When GeSi6C3 [R3m] (at a pressure of 4.5 GPa) is calculated with SCAN+rVV10, the electronic density of states near the Fermi level (within about 0.2 eV) is 0.283 states/eV per atom.
We ran PBEsol on Ta5Ru [C2/m] and found that its enthalpy of formation is -0.19 eV atom⁻¹.